According to r2SCAN+rVV10, one Rh atom on free-standing monolayer h-BN with a single B vacancy, at 6% biaxial tension (remark: not checked against measurements; leaving the opening costs more) has a barrier to pass through the sheet from where it lands of 1.11 eV.